Task: estimate the Boltzmann transport at a constant relaxation time (r2SCAN's bands fitted to HSE06's, with spin-orbit coupling) result for cinnabar (mercuric sulfide).
Answer: best-to-worst-axis S²σ ratio at 600 K, at the electron concentration that maximises the best-axis S²σ 1.5, peak σS² along the most favourable axis relative to σS² along the least favourable axis at equal p-type doping (600 K) 2.8 and complexity factor Nv*K* for p-type doping of 10²¹ carriers/cm³ at 600 K 1.9